VS2, sheet, at the lattice parameters of TaS2 / RPBE / valence band maximum below the vacuum level 5.90 eV
BiTeI, sheet, biaxially strained in plane by +1.5% / DFT (LDA) (remark: doubtful) / valence band maximum below the vacuum level 5.82 eV
BiSb5Se9, sheet, +0.8% in-plane uniaxial strain perpendicular to the shortest lattice vector / HSE06@PBE / valence band maximum below the vacuum level 5.69 eV
GeSb2Se4, sheet / rev-vdW-DF2 (remark: doubtful) / valence band maximum below the vacuum level 5.05 eV